DFT results

Formula	System	Functional	Remark	Initial-state O 1s core-level binding energy shift relative to the O average in the defect-free film [eV]	Defect-induced initial-state shift in the O 1s binding energy of the same atom [eV]
amorphous InGaZnO4 of low density (5.53 g/cm³)	O atom (bonded to 1 In, 1 Ga and 1 Zn; 3.60 Å from the defect) at an O vacancy holding two H (charge +2; as one H on metal and a hydroxyl; the missing O was bonded to 1 Ga and 2 Zn; nearest metals Ga at 2.1 Å, Zn at 2.2 Å, Zn at 2.5 Å, Zn at 3.3 Å and Ga at 3.9 Å)	r2SCAN	not checked against measurements; a learned potential made the glass; without the cell's charged background, about 0.2 eV higher per unit of positive charge; with the core hole its sign may differ	0.15	0.06